According to ωB97M-V//ωB97X-D3(BJ), ion-pair production in the gas phase (e + CoCl2Br → CoClBr⁺ + Cl⁻ + e) (remark: not checked against measurements) has a thermodynamic energy threshold E_thr at 0 K of 8.66 eV. According to HSE06 on r2SCAN geometries, an O atom (bonded to 2 In and 1 Ga; to 2 In and 2 Ga without the defect; 3.17 Å from the defect) at an O vacancy (charge +2; the missing O was bonded to 1 In, 1 Ga and 1 Zn; nearest metals In at 2.1 Å, Zn at 2.2 Å, Ga at 2.4 Å, Zn at 2.9 Å and Zn at 3.0 Å) in InGaZnO4 in the amorphous state (remark: such values missed their lab check; a learned potential made the glass) has a NQCC C_Q for ¹⁷O of -3.02 MHz. At the ωB97M-V//PBE0-D3(BJ) level, the gas-phase reaction AsH2(OiPr) → AsH3 + Me2CO (remark: not checked against measurements) shows a ΔrH(298 K) of 22.8 kJ mol⁻¹, a G(products) − G(reactants) at 298 K and 1 bar of -25 kJ mol⁻¹, a G(products) − G(reactants) at 500 K and 1 bar of -57 kJ mol⁻¹ and a G(products) − G(reactants) at 700 K and 1 bar of -88 kJ mol⁻¹. According to LDA on r2SCAN+rVV10 geometries, an isolated slab with 6 metal-atom layers built from bulk ferroelectric Pca21 HfO2 in the (001) orientation (26 Å² surface cell with NH occupying 1 of the O sites on each side, polar along [001], faces identified by polarization as cut) (remark: not checked against measurements; the film left that phase as it relaxed, and what it became depends on the search; rough, as the bare film leaves this phase) has an energy per O-to-NH exchange on the clean film by reaction with NH3 and loss of H2O (products minus reactants) of 1.069 eV. At the PBEsol ΔSCF on r2SCAN geometries level, As substituting for Zr in monoclinic ZrO2 (charge +1, atom: O with 1 As at 1.87 Å and 2 Zr at 2.11 Å, 1.9 Å from the defect) (remark: such values missed their lab check) shows an O 1s core-level shift relative to the same site in the perfect crystal of 0.80 eV and an O 1s BE shift referenced to the mean over O sites in the pristine host of 0.58 eV. According to r2SCAN+rVV10, the Rh_n cluster (n = 6) on silylated α-cristobalite SiO2(101) (OSiMe3 coverage 2.4 nm⁻², OH coverage 2.4 nm⁻²) (most stable configuration found, no reaction with the surface) (remark: this method missed its lab check; may include a change of the surface itself; an atom lies within the surface; rests on an intact structure that is metastable against reacting with the surface) has a dissociation energy into adsorbed 4-atom and 2-atom clusters of 3.41 eV and a dissociation energy into adsorbed 3-atom and 3-atom clusters of 3.86 eV. At the r2SCAN+rVV10 level, a gain peak (mostly the symmetric C-H stretch of CH3 bonded to Si) in the infrared difference spectrum (after less before, reacting groups only, field normal to the surface, 20 cm-1 line width) of the step O-H* + SiMe3(NMe2) → O-SiMe3* + HNMe2 on hydroxylated wz-ZnO(0001) with 5.6 OH per nm² in bridging positions (1.1 nm² supercell) (remark: such values missed their lab check in r2SCAN+rVV10; the slab has an unscreened polarization field; the product may have lower forms) shows a harm. freq. of 3003 1/cm. At the HSE06 (partly with r2SCAN force constants) + T-matrix and Boltzmann transport level, Sb substituting for Al in corundum (Al2O3) (q = +2, defect density 1×10²⁰ cm⁻³, without phonon-carrier scattering, orientational average) (remark: the same calculation in r2SCAN missed its lab check on dopants that give free carriers; the defect's scattering is probably a little low) shows a lattice thermal conductivity at room temperature with a boundary scattering length of 20 nm of 10.5 W m⁻¹ K⁻¹, a lattice thermal conductivity at room temperature with a boundary scattering length of 100 nm of 15.9 W m⁻¹ K⁻¹ and a lattice thermal conductivity at room temperature with a boundary scattering length of 1000 nm of 22.7 W m⁻¹ K⁻¹. According to optB88-vdW//rev-vdW-DF2, the surface step Rh(C2H5)F5* + H* → RhF5* + C2H6* on the (111) face of rhodium (remark: this method puts whole depositions too far uphill) has a ΔrE for separately adsorbed species of -0.42 eV. According to r2SCAN + T-matrix and Boltzmann transport, Er substituting for Si in β-Si3N4 (q = -1, defect density 1×10²⁰ cm⁻³, without phonon-carrier scattering, orientational average) (remark: this method missed its lab check on dopants that give free carriers; the defect's scattering is probably a little low; this method makes the pure crystal's conductivity far too high) has a lattice thermal conductivity at room temperature with a boundary scattering length of 20 nm of 15.7 W m⁻¹ K⁻¹, a lattice thermal conductivity at room temperature with a boundary scattering length of 100 nm of 25.9 W m⁻¹ K⁻¹ and a lattice thermal conductivity at room temperature with a boundary scattering length of 1000 nm of 34.4 W m⁻¹ K⁻¹. At the scalar-relativistic r2SCAN level, a single gas-phase pair of neutral Cr and Pd atoms (lowest state found, classical two-body scattering using the repulsive portion of V(R), COM collision energy) (remark: not checked against measurements) shows an elastic momentum-transfer cross section Qm at 100 eV of 3.83 Å², an elastic momentum-transfer cross section Qm at 300 eV of 2.43 Å², an elastic momentum-transfer cross section Qm at 1000 eV of 1.37 Å² and an elastic momentum-transfer cross section Qm at 3000 eV of 0.724 Å². At the r²SCAN level, Si on the Al site at the coincidence interface between RhAl(110) and O-terminated α-quartz SiO2(0001) (1 solute per 1.25 nm², 10:6 surface unit cell match, twist angle 0°, SiO2 strain 0.9% and -1.1%) (remark: not checked against measurements; an idealized interface, with no sites tried inside the SiO2; the partner has distorted) shows a solute segregation energy to the energetically preferred site from a substitutional site in bulk RhAl (negative if bound) of -0.85 eV. According to RPBE//r2SCAN+rVV10, the reaction PH2* → PH* + H* (decomposition of an adsorbed fragment; the group's H moves to a surface Si atom that is two bonds from its site, and its P atom bonds to a surface Si atom that is bonded to its site) at the two atoms of one dimer (Si-PH2 and Si-H) on otherwise clean Si(001)-2×1 at ε∥ = +1.5% (surface cell area 2.44 nm²) (remark: not checked against measurements; a bare dimer is flat rather than buckled in some state; on this stretched face a flat dimer may be lower) has a net energy change on reaction, ΔE of 0.14 eV and a ΔE to the best-site product found of -0.42 eV. According to PBEsol on HSE06 geometries, Zn substituting for In in bixbyite In2O3 (Ia-3, cubic) (net charge 0, electron spin 1/2, host In site with 6 bonds to O averaging 2.19 Å, symmetry close to C2) (remark: a lower, rearranged state exists) has a total net spin on indium atoms of -0.01 electrons, a total net spin on oxygen atoms of 0.96 electrons and a total net spin on zinc atoms of 0.05 electrons. According to rev-vdW-DF2, the surface step BH3* + Cl* → BH2* + HCl* on the (111) face of iridium (remark: this method missed its lab check; only an estimate, as no saddle converged; the top lies below the separated reactants or products) has an activation barrier with respect to the separately adsorbed reactants of 1.14 eV. At the ωB97M-V//ωB97X-D3(BJ) level, the gas-phase oxidative addition Pt(CH3)2(CO) + Si2H6 → Pt(SiH3)2(CH3)2(CO) (remark: this method missed its lab check on activation energies) shows an activation enthalpy ΔH‡ at 298 K for the singlet pathway from isolated reactants of -50.9 kJ mol⁻¹. According to transition-state theory on rev-vdW-DF2//r2SCAN+rVV10, the reaction Si(nBu)(OH)3 → Si(nBu)(OH)2* + OH* (Si(nBu)(OH)3 = butyltrihydroxysilane) on bare TiN(100) (1.16 nm² cell, gas at 10 Pa) (remark: this method missed its lab check on sticking probabilities; with estimated vibrations) has a log10 of the rate constant from the adsorbed state in s⁻¹ at 250 °C of 7.1. At the r2SCAN-D4//ωB97X-D3(BJ) level, SO(OH) → S(OH) + O (gas phase) (remark: not checked against measurements) shows a BDE(0 K) of 5.15 eV. According to r2SCAN+rVV10, one Mg atom on free-standing monolayer 1T-HfS2 with one S vacancy in the upper face (remark: this method missed its lab check; may not be converged) has a saddle-point energy for passing through, measured from the free-atom limit of 1.44 eV, a relative energy of the pass-through transition state (zero: Mg atom in its bulk) of 3.26 eV and an energy at the top of the pass-through path measured from the adatom state on the pristine monolayer of 2.92 eV. At the PBEsol level, a periodic (110) heterostructure of rutile-structured TiO2 and ZrO2 (1 and 1 cation planes in turn, stress-free, space group Pc, the ideal rutile cell's axes a ≤ b, single domain at 0 K and fixed strain) (remark: the same calculation in r2SCAN+rVV10 missed its lab check; the cell is polar, so this may be a frozen ferroelectric's response; undoped rutile TiO2 comes out much too soft) shows a mean static relative permittivity of 61.7, a static permittivity ε⊥ perpendicular to the layers of 54.0, a static relative permittivity along the a axis of 43.2, a static relative permittivity along the b axis of 43.2 and an εc(0) of 98.7. At the optB88-vdW//rev-vdW-DF2 level, the reaction Ru(CH3NC(CH2)NCH3)(Me-amd)* → Ru(Me-amd)* + CH3NC(CH2)NCH3* on Ru(10-11) (Me-amd: N,N'-dimethylacetamidinate) (remark: the same calculation in rev-vdW-DF2 missed its lab check; no saddle was found on the path) shows an Ea along the proposed path (from the adsorbed reactant) of 1.89 eV. At the rev-vdW-DF2 level, the reaction AlF* → Al* + F* on W(110) (remark: this method puts whole depositions too far uphill) shows a ΔrE for separately adsorbed species of 0.79 eV. At the r²SCAN level, an O atom (bonded to 4 Zn at 1.96 to 2.09 Å) in amorphous ternary oxide containing gallium and zinc in a mole ratio of 1 to 1 (defect-free, melt-quenched sample 2) (remark: such values missed their lab check; a learned potential made the glass) shows a NQCC C_Q for ¹⁷O of 0.96 MHz and an asymmetry parameter η of the electric field gradient tensor of 0.88. At the RPBE//r2SCAN+rVV10 level, the etch step NF3(g) → 3 F (each on 3 Ti) + N (on 3 Ti) (NF3 breaking its N-F bond) on bare Ti(0001) (1.19 nm² cell) (remark: not checked against measurements; its electronic state is in doubt; r2SCAN+rVV10's magnetism here may be an artefact) shows a reactant adsorption energy before reaction (negative means binding) of 0.13 eV and an energy of the product relative to the separated reactants of -15.62 eV.